r²SCAN+rVV10 gives PbAu2O5 (lead gold oxide) [P1] a cell volume per atom of 15 Å³/atom.

DFT (r2SCAN) predicts that a (001) slab of Pt2MoO7 (platinum molybdenum oxide) [P-1] (remark: may be polar) has a surface energy of 1.8 J/m^2.